1. free-standing (100) slab of tetragonal (P42/nmc) HfO2 with 10 cation layers, bare slab, Miller indices for a 3.6 × 3.6 × 5.2 Å cell: r²SCAN+rVV10 (remark: not checked against measurements; it may have no barrier to the lower form; only metastable) average cation Bader charge in cation layer 1 from the surface (averaged over both surfaces) 2.61 e, average cation Bader charge in cation layer 2 from the surface (averaged over both surfaces) 2.64 e, average cation Bader charge in cation layer 3 from the surface (averaged over both surfaces) 2.68 e, average cation Bader charge in cation layer 4 from the surface (averaged over both surfaces) 2.67 e, average cation Bader charge in cation layer 5 from the surface (averaged over both surfaces) 2.68 e